crystal & system & functional & remark & result \\
\hline
oxygen vacancy (V_O) in a-InGaZnO4 & sample #5 (168 atoms), Fermi level at the CBM, relative to ½O2 & DFT-HSE06 & a learned potential made the glass; not checked against measurements; corrected for the glass's own relaxation & E_form,min + E_mig (long-range), charge +2 3.55 eV \\
a-In-Zn-O (In:Zn = 1:2) containing an H_i defect & sample #2 (156 atoms), Fermi level at the CBM, relative to ½H2 & DD-PBE0 & a learned potential made the glass; the activation energy is too high, to judge by measurements; corrected for the glass's own relaxation & E_form,min + E_mig (long-range), charge +1 0.27 eV \\
hydrogen interstitial (H_i) in a-In-Ga-Zn-O with In:Ga:Zn = 4:2:3 & sample #2 (168 atoms), Fermi level at the CBM, relative to ½H2 & DFT-HSE06 & a learned potential made the glass; the activation energy is too high, to judge by measurements & E_form,min + E_mig (long-range), charge +1 0.08 eV \\
a-In-Zn-O (In:Zn = 5:1) containing an H_i defect & sample #2 (174 atoms), Fermi level at the CBM, relative to ½H2 & HSE06 (relaxed in HSE06) & a learned potential made the glass; the activation energy is too high, to judge by measurements & E_form,min + E_mig (long-range), charge +1 -0.41 eV \\
interstitial H in amorphous Ga-Zn oxide (Ga:Zn = 1:5) & 150-atom sample no. 5, Fermi level at the conduction band minimum, against ½H2 & HISS & a learned potential made the glass; the activation energy is too high, to judge by measurements & E_form,min + E_mig (long-range), charge +1 0.89 eV \\
V_O in amorphous In-Ga-O (In:Ga = 2:1 at. ratio) & sample #1 (180 atoms), Fermi level at the CBM, relative to ½O2 & DFT-r2SCAN & a learned potential made the glass; not checked against measurements & E_form,min + E_mig (long-range), charge +2 2.65 eV \\
a-In-Ga-O (In:Ga = 1:2) containing an H_i defect & sample #8 (180 atoms), Fermi level at the CBM, relative to ½H2 & DFT-HSE06 & a learned potential made the glass; the activation energy is too high, to judge by measurements & E_form,min + E_mig (long-range), charge +1 0.72 eV \\
V_O in amorphous In-Ga-Zn-O (In:Ga:Zn = 3:1:1 at. ratio) & sample #2 (168 atoms), Fermi level at the CBM, relative to ½O2 & DD-PBE0 & a learned potential made the glass; not checked against measurements & E_form,min + E_mig (long-range), charge +2 3.31 eV \\